{"formula": "cubic Tl2PaWO6", "sg": "Fm-3m", "xc": "r2SCAN meta-GGA", "volume [Å3/atom]": 14.7}
{"formula": "rhombohedral Cs4Dy3HoSe8", "sg": "R-3m", "xc": "r²SCAN+rVV10", "volume [Å3/atom]": 31.7}
{"formula": "monoclinic TlCoInCl6", "sg": "C2", "xc": "r²SCAN+U+rVV10", "volume [Å3/atom]": 27.8}
{"formula": "Nb2RhPt9", "sg": "P4/mmm", "xc": "r2SCAN meta-GGA", "volume [Å3/atom]": 15.4}
{"formula": "Mg2CrWO6", "sg": "P1", "xc": "r²SCAN+U", "volume [Å3/atom]": 10.3}
{"formula": "monoclinic TiAu6In", "sg": "C2/m", "xc": "r2SCAN meta-GGA", "volume [Å3/atom]": 17.6}
{"formula": "monoclinic Sr2Ca2Au", "sg": "C2/m", "xc": "r2SCAN meta-GGA", "volume [Å3/atom]": 41.4}
{"formula": "orthorhombic La2GeN", "sg": "Cmcm", "xc": "r2SCAN meta-GGA", "volume [Å3/atom]": 22.9}